Calculated properties

When the reaction [C2F3O2]* + HfCp(NMe2)3 → NMe2* + [C2F3O2]Hf(C5H5)(NMe2)2* (HfCp(NMe2)3 = (cyclopentadienyl)tris(dimethylamido)hafnium) at a full inhibitor layer of CF3COOH (bound by CF3COOH → C2O2F3* + ½ H2; 6.1 per nm²), less one molecule per cell, on bare copper(111) (1.48 nm² cell) is calculated with r2SCAN+rVV10 (remark: not checked against measurements), the reaction energy (from the separated reactants to the adsorbed products) is -1.38 eV.